According to HSE06, the (001) surface plane of BaAg2GeS4 in I222, orthorhombic (slab thickness = 11.9 Å) has a computed min. direct gap of 2.317 eV.

According to LDA, neutral Va_Al in a sheet of AlOCl (vs. pure elements, 24 atoms/cell) (remark: doubtful: it includes the strain energy of another functional's geometry) has an energy of formation of 10.62 eV.

According to r²SCAN, Ni2B in Fm-3m has a N(E) within ~0.2 eV of E_F of 0.392 states/eV per atom and a Fermi-surface average of v_F of 5.383 10⁵ m/s.

According to HSE06, the (110) surface plane of ordered Zr0.8Ti0.2In in P4/mmm, tetragonal (slab thickness = 6.5 Å) has an E_vac − E_F of 3.99 eV.

At the r²SCAN level, the (001) surface plane of BaAuGa2 in Cmcm, orthorhombic (slab thickness = 10.8 Å) shows an E_vac − E_F of 3.10 eV.

According to PBEsol, a (110) film of MgPd2Cu (about 11 Å thick, with Al for the outermost Cu) has a ⟨d_NN⟩ of 2.599 angstrom, a geometric thickness (center to center of the outermost atoms) of 9.082 angstrom and a d_NN between a substituted site and the rest of the film of 2.574 angstrom.

At the PBEsol level, P_As (site 4 of 4) in In5Al2N3As4 in R3m, rhombohedral (8.33% P doping) shows a N(E) within ~0.4 eV of E_F of 0.085 states/eV per atom.

According to MS-B86bl, Zr2Ti2C3 in C2/m, monoclinic (remark: doubtful: it includes the strain energy of another functional's geometry) has an E_form of -0.87 eV atom⁻¹.